DFT results

BaSr4Al5Sn [P-6m2] by r2SCAN (remark: metallic, and in good metals electrons carry most of the heat) → bulk modulus divided by modulus of rigidity 1.78, longitudinal wave speed c_L 4.14 km s⁻¹, transverse sound velocity 2.35 km s⁻¹, average sound velocity 2.61 km s⁻¹, T_D 251 K, κ_min 0.51 W/m·K
orthorhombic TiCr₂B₄ [Immm, no. 71] by r2SCAN → average Bader volume per Ti atom 7.8 Å^3, average Bader volume per Cr atom 9.2 Å^3, average Bader volume per B atom 8.4 Å^3